First-principles data

dissociative (e,2e) ionization of gas-phase Bi(OH)3 to OH⁺ and neutral Bi(OH)2
functional: CCSD(T)//ωB97X-D3(BJ)
remark: not checked against measurements
thermodynamic energy threshold E_thr at 0 K: 16.34 eV